Sm2Ti2O7 in Fd-3m was studied in GGA-PBEsol, where its formation energy equals -3.4 eV/atom.